First-principles data

* Ge<sub>4</sub>Ir<sub>5</sub>RuTa<sub>2</sub> in #139, +0.8% biaxial strain in the (001) plane: mBEEF density of electronic states g(E) within roughly 0.4 eV on either side of the Fermi level 0.466 states/eV per atom
* Ge<sub>2</sub>Hg<sub>2</sub>PSb<sub>3</sub> in #5: LDA (remark: doubtful: it includes the strain energy of another functional's geometry) formation energy 0.10 eV/atom
* Sn3MgS4 in Pm-3m: r2SCAN VRH Poisson's ratio 0.262, isotropic aggregate V<sub>P</sub> 4.864 km s⁻¹, v<sub>t</sub> (polycrystal) 2.761 km s⁻¹, Debye temperature (elastic) 321.6 K
* Mo<sub>2</sub>N (dimolybdenum nitride) in #141: PBEsol+DMFT largest lasting magnetic moment of any d shell in the paramagnetic regime 0.116 μB, largest unscreened (instantaneous) d-shell local moment 1.733 μB, quasiparticle mass enhancement 1.143
* GaPtSr in #198: PBEsol V/N 24.7 Å3/atom
* Mo<sub>2</sub>Ti<sub>3</sub> in #166: PBEsol density of electronic states g(E) within roughly 0.2 eV on either side of the Fermi level 1.274 states/eV per atom
* La2Sb2Te3 in R-3m: HISS calculated E<sub>gap</sub> 0.00 eV
* C12H12Br2Cl2AuN2 in P-1, #2, uniaxial strain ∥ [100]: +2.4%, transverse dimensions constant: BEEF-vdW density of electronic states g(E) within roughly 0.4 eV on either side of the Fermi level 0.091 states/eV per atom